[PET-MAD-S 1.6 (machine-learned potential)] orthorhombic TaTi₃Si₄ in Pmmm, biaxially strained by +3% in the (001) plane: energy relative to the unstrained structure = 16.74 meV atom⁻¹, average in-plane normal stress (+ tensile, − compressive) = 5.917 GPa
[PBEsol] rhombohedral ordered RuGe₀.₂₅Si₀.₇₅ in R3, biaxially strained by +3% in the (0001) plane: energy relative to the unstrained structure = 30.82 meV atom⁻¹, average in-plane normal stress (+ tensile, − compressive) = 11.97 GPa
[MACE-MPA-0 (machine-learned potential)] rhombohedral VAlO₃ in R3̄, (0001) in-plane biaxial strain of -4.5%, no out-of-plane cell relaxation: energy relative to the unstrained structure = 76.16 meV atom⁻¹, average in-plane normal stress (+ tensile, − compressive) = -30.97 GPa
[PET-OMat-S (machine-learned potential)] orthorhombic MgSn₂Cd₂S₅ in Imm2, biaxially strained by -0.8% in the (010) plane: energy relative to the unstrained structure = 1.296 meV atom⁻¹, average in-plane normal stress (+ tensile, − compressive) = -1.172 GPa
[PET-OMat-S (machine-learned potential)] akimotoite (MgSiO3) in R-3, -2% biaxial strain in the (0001) plane: energy relative to the unstrained structure = 12.31 meV atom⁻¹, average in-plane normal stress (+ tensile, − compressive) = -11.19 GPa
[PET-MAD-S 1.6 (machine-learned potential)] Zr2TiPtSi4 in Pm, +1% biaxial strain in the (001) plane: energy relative to the unstrained structure = 1.699 meV atom⁻¹, average in-plane normal stress (+ tensile, − compressive) = 1.611 GPa
[PET-MAD-S 1.6 (machine-learned potential)] ScTeCl, freestanding sheet, +2% equibiaxial in-plane strain: energy relative to the unstrained structure = 5.494 meV atom⁻¹, average in-plane stress σ_2D (+ tensile, − compressive) = 0.941 N/m
[r2SCAN] monoclinic ordered Sn₀.₅Ge₀.₅O₂ in P2/c, biaxially strained by -1.2% in the (100) plane: energy relative to the unstrained structure = 3.354 meV atom⁻¹, average in-plane normal stress (+ tensile, − compressive) = -4.324 GPa
[PET-OMAD-S (machine-learned potential)] monoclinic SnSi₁₁ in Cm, -2.25% uniaxial deformation along [001]: energy relative to the unstrained structure = 4.250 meV atom⁻¹, longitudinal stress in uniaxial tension (+) or compression (−) = -2.886 GPa
[PET-OMAD-S (machine-learned potential)] FeTeS in P21/c, -1% uniaxial strain along [010]: energy relative to the unstrained structure = 1.079 meV atom⁻¹, longitudinal stress in uniaxial tension (+) or compression (−) = -2.105 GPa
[SevenNet-0 (machine-learned potential)] LuScTa2O8 in P2, +2.25% uniaxial strain along [001]: energy relative to the unstrained structure = 3.719 meV atom⁻¹, longitudinal stress in uniaxial tension (+) or compression (−) = 4.349 GPa
[PBE] trigonal Cd₂AsCl in P3m1, (0001) in-plane biaxial strain of -3.6%, no out-of-plane cell relaxation: energy relative to the unstrained structure = 27.13 meV atom⁻¹, average in-plane normal stress (+ tensile, − compressive) = -3.927 GPa
[PET-MAD-S 1.6 (machine-learned potential)] rhombohedral Ca₃BN₂Br₃ in R32, biaxially strained by +2% in the (0001) plane: energy relative to the unstrained structure = 2.726 meV atom⁻¹, average in-plane normal stress (+ tensile, − compressive) = 0.844 GPa
[LDA] tetragonal InSc₂AlN₄ in P4̄m2, biaxially strained by +0.75% in the (001) plane: energy relative to the unstrained structure = 0.428 meV atom⁻¹, average in-plane normal stress (+ tensile, − compressive) = 0.681 GPa
[PBE] orthorhombic InGaSeTe in Fmmm, biaxially strained by +1.5% in the (001) plane: energy relative to the unstrained structure = 1.806 meV atom⁻¹, average in-plane normal stress (+ tensile, − compressive) = 0.733 GPa
[PET-OMat-S (machine-learned potential)] tetragonal MnNi₃Al₂ in P4/mmm, [100] axis strained by -2.25%, remaining dimensions unchanged: energy relative to the unstrained structure = 3.359 meV atom⁻¹, longitudinal stress in uniaxial tension (+) or compression (−) = -4.130 GPa
[CHGNet 0.3.0 (machine-learned potential)] Sc3NSe3 in P-62m, +3% uniaxial strain along [11-20], other dimensions held: energy relative to the unstrained structure = 5.210 meV atom⁻¹, longitudinal stress in uniaxial tension (+) or compression (−) = 2.931 GPa
[PBEsol] monoclinic ordered GeSe₀.₅Te₀.₅ in Cm, +1.2% [100]/[010] shear strain (remark: doubtful: a label or description may not fit the structure that was computed): energy relative to the unstrained structure = 0.253 meV atom⁻¹, τ = 0.289 GPa
[PET-MAD-S 1.6 (machine-learned potential)] rhombohedral BaB₂ZrO₆ in R3̄, biaxially strained by -2% in the (0001) plane: energy relative to the unstrained structure = 5.939 meV atom⁻¹, average in-plane normal stress (+ tensile, − compressive) = -3.426 GPa
[rev-vdW-DF2] trigonal GeBiSb₃Te₇ in P3m1, biaxially strained by +1.5% in the (0001) plane: energy relative to the unstrained structure = 2.962 meV atom⁻¹, average in-plane normal stress (+ tensile, − compressive) = 0.983 GPa
[PBEsol] KLaSn2O6 in P4/mmm, +2.4% biaxial strain in the (001) plane: energy relative to the unstrained structure = 13.91 meV atom⁻¹, average in-plane normal stress (+ tensile, − compressive) = 6.895 GPa
[PBE] monoclinic SnSi₂O₆ in C2, +1% uniaxial deformation along [100]: energy relative to the unstrained structure = 0.090 meV atom⁻¹, longitudinal stress in uniaxial tension (+) or compression (−) = 0.412 GPa
[PBE] monoclinic ordered Sn₀.₅Si₀.₅O₂ in C2, [100] axis strained by +2%, remaining dimensions unchanged: energy relative to the unstrained structure = 0.568 meV atom⁻¹, longitudinal stress in uniaxial tension (+) or compression (−) = 0.780 GPa
[SevenNet-l3i5 (machine-learned potential)] orthorhombic TaW₂ in Fmmm, +1% uniaxial deformation along [100]: energy relative to the unstrained structure = 0.968 meV atom⁻¹, longitudinal stress in uniaxial tension (+) or compression (−) = 1.839 GPa
[PET-OMAD-S (machine-learned potential)] rhombohedral CdZnSn₂O₆ in R3, -1.5% uniaxial deformation along [112̄0]: energy relative to the unstrained structure = 1.412 meV atom⁻¹, longitudinal stress in uniaxial tension (+) or compression (−) = -2.445 GPa
[rigid-ion Morse (force field)] BaSrTi2O6 in Cm, +2% biaxial strain in the (001) plane (remark: doubtful): energy relative to the unstrained structure = 6.837 meV atom⁻¹, average in-plane normal stress (+ tensile, − compressive) = 4.236 GPa
[r2SCAN+rVV10] hexagonal SiC in P6̄m2, -1% uniaxial deformation along [11̄00]: energy relative to the unstrained structure = 2.167 meV atom⁻¹, longitudinal stress in uniaxial tension (+) or compression (−) = -4.914 GPa
[PET-OMat-S (machine-learned potential)] TiNb2MoN4 in P-3m1, -0.5% biaxial strain in the (0001) plane: energy relative to the unstrained structure = 0.999 meV atom⁻¹, average in-plane normal stress (+ tensile, − compressive) = -3.031 GPa
[PET-OMAD-S (machine-learned potential)] tetragonal TaRu, biaxially strained by +1% in the (110) plane: energy relative to the unstrained structure = 2.736 meV atom⁻¹, average in-plane normal stress (+ tensile, − compressive) = 2.705 GPa
[PBEsol] rhombohedral MgZnSn₂O₆ in R3, (0001) in-plane biaxial strain of +2%, no out-of-plane cell relaxation: energy relative to the unstrained structure = 10.81 meV atom⁻¹, average in-plane normal stress (+ tensile, − compressive) = 7.671 GPa
[PET-OMat-S (machine-learned potential)] CoAg2Cu in Pmm2, -1.5% biaxial strain in the (001) plane: energy relative to the unstrained structure = 3.173 meV atom⁻¹, average in-plane normal stress (+ tensile, − compressive) = -2.301 GPa
[MACE-MPA-0 (machine-learned potential)] rhombohedral BiFeO₃ in R3c, [0001] axis strained by +2%, remaining dimensions unchanged: energy relative to the unstrained structure = 2.104 meV atom⁻¹, longitudinal stress in uniaxial tension (+) or compression (−) = 2.601 GPa